DFT results

Hf on Bi's site in rhombohedral Bi2Se3 in R-3m was studied in DD-RSH-CAM (remark: a further charge may be stable; this method missed its lab check), where its highest stable charge equals 1 e and its lowest stable charge equals 0.00 e.
A Mo-for-Ga substitution (Mo_{Ga}) in β-Ga2O3 (+2 charge state, spin-1/2, at the Ga site with 6 O neighbors at an average distance of 2.00 Å, near-Cs symmetry) was studied in HSE06 hybrid DFT, where its net spin on all the Ga atoms equals 0.04 electrons, its net spin on all the Mo atoms equals 0.82 electrons and its net spin on all the O atoms equals 0.14 electrons.
Within RPBE//rev-vdW-DF2, the reaction Rh(C2H4)2(Cp)* → Rh(cyclo[CCHCHCHCH])(C2H4)2* + H* on Rh(211) precovered with 7.3 CO per nm² (simulation cell of 1.78 nm² in the surface plane) (remark: the clean surface was searched harder than the layer; the clean surface's value is doubtful) is found to have an energy of the transition state less that on the clean surface, both relative to the gas of 2.81 eV.
Rh in place of one Ta atom 4.2 Å below the Si-terminated TaSi2(10-12) surface was studied in BEEF-vdW on rescaled rev-vdW-DF2 geometries (remark: the same calculation in rev-vdW-DF2 missed its lab check on pure metals), where its substitution energy (Rh taken from solid Rh, Ta returned to solid Ta) equals 0.91 eV.
Within DD-PBE0 on HSE06 geometries, a pair made of a N-for-O substitution and a F-for-O substitution (N_{O}–F_{O}) in rutile SnO2 (charge state +1, total spin 1/2, approximate point group C2v) is found to have a net spin on all the F atoms of 0.00 electrons, a net spin on all the N atoms of 0.94 electrons, a net spin on all the O atoms of 0.09 electrons and a net spin on all the Sn atoms of -0.02 electrons.
The band of the symmetric N-C stretch of CH3 bonded to N (one mode per cell) at the reacting site after the step SiMe3(NMe2) → SiMe3* + NMe2* on pristine hexagonal La2O3(0001) (lateral cell size 1.2 nm²) was studied in DFT (PBEsol) (remark: the product may have lower forms), where its mean length of the stretching bonds equals 1.446 Å.
Cl transfer from adsorbed SiHCl3 to the surface, leaving adsorbed SiHCl2, on Si-terminated C54-TiSi2(111) already bearing 4.4 CH3CH(CH3)O per square nanometer (simulation cell of 1.36 nm² in the surface plane) was studied in optB88-vdW//rev-vdW-DF2 (remark: the same calculation in rev-vdW-DF2 missed its lab check on clean surfaces' barriers; the layer has a lower arrangement that the search missed; the surface itself rearranges; counts from the reactant's rearranged layer; the search may have missed a lower arrangement of the layer; the barrier may be too low, as DFT didn't follow the whole path; a lower path may have been missed), where its energy of the transition state relative to the gas-phase reactant equals 1.20 eV.
the clean Ni(100) surface with adsorbed methanol (molecular adsorption, coverage 1.04 nm⁻²) was studied in RPBE (remark: the same calculation in r2SCAN+rVV10 missed its lab check), where its adsorption energy (negative if bound) equals -0.16 eV.